DFT results

Formula; Case; Functional; Remark; Result
tungsten (110) surface with an ordered (2×1) oxygen adlayer in three-fold hollows at half-monolayer coverage; reaction SiMe3(NMe2) → SiMe3* + NMe2* (SiMe3(NMe2) = (dimethylamino)trimethylsilane), 1.13 nm² cell; optB88-vdW//r2SCAN+rVV10; r2SCAN+rVV10 missed its lab check on barriers; "activation barrier (from the adsorbed state) 0.73 eV; transition-state energy (relative to the separated reactants) -0.16 eV"
a-In2O3; In atom (bonded to 5 O at 2.08 to 2.26 Å), defect-free, quenched sample 2; r2SCAN with semicore states; "such values missed their lab check, which had only other elements; a learned potential made the glass"; quadrupole coupling C_Q of ¹¹⁵In -132 MHz